Simulation summary

| crystal | space group | system | theory | volume [Å³ per atom] |
|---|---|---|---|---|
| ordered Si0.125Ge0.875 | No. 115 | under uniaxial strain of +1.5% in the [001] direction | Tersoff (force field) | 22.4 |
| NbRu5Al4 | No. 123 | at 5 GPa | DFT-PBEsol | 13.4 |
| CoSnBi | R-3m | - | r²SCAN+D3(BJ) | 21.5 |
| zincblende BeTe | - | under uniaxial strain of -1.2% in the [110] direction | DFT-PBEsol | 21.9 |